crystal & space group & system & functional & result \\
\hline
CsBiF4 & R-3m & - & PBEsol & calculated bandgap 4.60 eV \\
Fe$_4$LaSb$_{12}$ & Im$\bar{3}$, no. 204 & Si on the Sb site, 4.17% Si & PBE & lattice parameter a 9.155 Å; doped-site bond distance d$_{avg}$, averaged over the 2 nearest neighbours 2.344 Å; lattice volume change on a per-atom basis -1.120 % \\